{"formula": "HfTiTe6", "sg": "Pm", "xc": "PBEsol+DMFT", "largest lasting moment of a d shell in the paramagnet [μB]": 0.000, "largest instantaneous moment of a d shell [μB]": 1.579, "mass enhancement of the quasiparticles": 1.038}
{"formula": "CaF2-type cobalt disilicide", "case": "shear strain of +6.75% between the [110] and [001] directions", "xc": "PBEsol+DMFT", "largest lasting moment of a d shell in the paramagnet [μB]": 0.061, "largest instantaneous moment of a d shell [μB]": 1.271, "mass enhancement of the quasiparticles": 1.102}
{"formula": "WRu2Ni", "sg": "P4/mmm", "case": "+2% strain along [001], no Poisson relaxation", "xc": "PBEsol+DMFT", "largest lasting moment of a d shell in the paramagnet [μB]": 0.116, "largest instantaneous moment of a d shell [μB]": 1.536, "mass enhancement of the quasiparticles": 1.225}
{"formula": "fluorite-type nickel disilicide", "case": "+3.6% (111) biaxial strain", "xc": "PBEsol+DMFT", "largest lasting moment of a d shell in the paramagnet [μB]": 0.000, "largest instantaneous moment of a d shell [μB]": 0.983, "mass enhancement of the quasiparticles": 1.072}